Computed values

We ran r2SCAN+rVV10 on the short-circuited HfN(111)/wz-Al₀.₆₇Sc₀.₃₃N(0001)/HfN(111) heterostructure with each electrode terminated by its Hf plane (t = 8 cation layers, ordered zigzag chains of minority cations, HfN (B1) strained to film, monodomain, abrupt interfaces, layers numbered along +P) (remark: not checked against measurements) and found that its mean cation Bader charge in cation plane 1 is 2.19 e, its mean cation Bader charge in cation plane 2 is 2.22 e, its mean cation Bader charge in cation plane 3 is 2.23 e, its mean cation Bader charge in cation plane 4 is 2.23 e, its mean cation Bader charge in cation plane 5 is 2.23 e and its mean cation Bader charge in cation plane 6 is 2.23 e.

We ran r2SCAN + T-matrix and Boltzmann transport on the Mg_Ge defect in zinc-blende GeSi (ordered structure, -2 charge state, electron-phonon scattering neglected) (remark: this method missed its lab check on dopants that give free carriers; the change in the bonds probably reaches beyond the atoms calculated; the real, disordered material conducts heat much less well) and found that its threshold defect concentration (lowering the lattice thermal conductivity at 300 K by 10%) is 4.3e+18 cm⁻³ and its threshold defect concentration (lowering the lattice thermal conductivity at 300 K by 50%) is 5.9e+19 cm⁻³.

We ran B2GP-PLYP-D3(BJ)//ωB97X-D3(BJ) on the electron-induced heterolytic cleavage IrBr₄ → IrBr₃⁺ + Br⁻ in the gas phase (remark: not checked against measurements; a ground state's spin is unsure) and found that its thermochemical threshold energy at 0 K is 7.70 eV.

When an O atom (bonded to 2 In, 1 Ga and 1 Zn; 3.90 Å from the defect) at an O vacancy (charge +2; the missing O was bonded to 2 In and 1 Ga; nearest metals Ga at 2.4 Å, In at 2.6 Å, Ga at 3.2 Å, In at 3.3 Å and Zn at 3.4 Å) in amorphous In-Ga-Zn oxide (In:Ga:Zn = 3:1:2) is calculated with LAK on r2SCAN geometries (remark: such values missed their lab check; a learned potential made the glass), the quadrupole coupling C_Q of ¹⁷O is 3.07 MHz.

We ran ωB97M-V/SMD//B3LYP-D4 with no outer waters on the aqueous conversion of [Zn(C2H3O2)(OH)(H2O)3] (trigonal bipyramidal, singlet, ligand bound by 1 carboxyl O) to [Zn(C2H3O2)(OH)(H2O)2] (tetrahedral, singlet, ligand bound by 1 carboxyl O) (balanced by liquid water; ligand, in any protonation state: acetate) (remark: not checked against measurements) and found that its standard Gibbs energy change at 25 °C is -7.3 kJ/mol.

We ran HSE06 on r2SCAN geometries on an O atom (bonded to 2 In and 1 Zn; 3.42 Å from the defect) at an O vacancy holding one H (charge -1; as H on metal; the missing O was bonded to 4 In; nearest metals In at 1.9 Å, In at 2.1 Å, In at 2.3 Å, In at 2.6 Å and Zn at 3.1 Å) in In-Zn-O in the amorphous phase (In:Zn at. ratio 1:1) (remark: such values missed their lab check; a learned potential made the glass; it may ionize in a larger cell; metals trap two of the electrons, and in HSE06 such forms are almost never as stable as charge +1) and found that its quadrupole coupling C_Q of ¹⁷O is 3.22 MHz.

We ran r2SCAN+rVV10 on a substrate-free ZrO₂ film with a thickness of 6 cation layers, cut parallel to the (100) plane of the polar Pca21 crystal (clean (2×1) slab, [001] polar axis) (remark: not checked against measurements; the k-mesh can miss a band edge) and found that its electron affinity (from the bulk band edge, mean of both faces) is 3.40 eV.

We ran DD-PBE0 on r2SCAN geometries on an extra La atom in organosilicate glass (SiCOH) with one methyl group to each Si (mean over cells' lowest sites) (remark: not checked against measurements; the glass is a bond-switching model) and found that its transition level above valence band (+2/+1) is 4.03 eV and its transition level above valence band (+1/0) is 6.94 eV.